Calculated properties

When Zn on In's site in InGaZnO4 (P2/m) (with its cations ordered, on the In site with 6 O neighbours at a mean 2.19 Å, net spin 1 μB at charge 0 and 0 μB at charge -1, in a metastable form at charge -1) is calculated with r2SCAN + one-dimensional multiphonon theory with HSE06 coupling (remark: other routes probably dominate; such values missed their lab check badly, and real capture can be far faster), the direct nonradiative multiphonon electron capture cross section at room temperature, initial charge state 0 is 4.9e-23 cm².